| formula | system | functional | remark | adsorption free energy in the harmonic approximation at 200 °C and 10 Pa [eV] | adsorption free energy in the harmonic approximation at 300 °C and 10 Pa [eV] | adsorption free energy in the harmonic approximation at 400 °C and 10 Pa [eV] |
|---|---|---|---|---|---|---|
| RuF4 adsorbate on the Al/Ru-terminated RuAl(110) facet | - | rev-vdW-DF2 | this method missed its lab check on binding energies; some starts fell apart, so it may be short-lived | -3.76 | -3.46 | -3.16 |
| Al(Me-amd)I2 on the Al-terminated Ni2Al3(10-11) slab | Me-amd: N,N'-dimethylacetamidinate | r2SCAN+rVV10//rev-vdW-DF2 | the same calculation in rev-vdW-DF2 missed its lab check on binding energies; an adsorbate has partly split; some starts fell apart, so it may be short-lived | -1.14 | -0.78 | -0.43 |
| CF4 adsorbed on the Pt (111) facet | - | rev-vdW-DF2 | this method missed its lab check on binding energies | 0.88 | 1.08 | 1.28 |
| AlH2(hfac) adsorbed on Al/Cu-terminated η2-CuAl(001) (axes b < c < a) | hfac: hexafluoroacetylacetonate | r2SCAN+rVV10//rev-vdW-DF2 | the same calculation in rev-vdW-DF2 missed its lab check on binding energies | -2.18 | -1.86 | -1.55 |